DFT results

We ran HSE06 ΔSCF on r2SCAN+rVV10 geometries on a surface Al atom (bonded to 3 O, and to Cl of the adsorbate; 0.5 Å above the adsorbate-free surface's top heavy atom; one of 2 alike) beside the adsorbed product of the step HfCl3* → HfCl2* + Cl* (earlier: HfCl4 dissociates at its bond to Cl) on pristine (0001) facet of α-phase Al₂O₃ (surface concentration Γ = 0.73 nm⁻²) (remark: its lab check passed, but had no case like this; the product may have lower forms) and found that its Al 2p3/2 binding energy shift relative to the substrate peak is -0.66 eV.